PET-OMat-S (machine-learned potential) predicts that Hf2ZrCN2 (P-3m1) has a bulk elastic modulus of 240 GPa.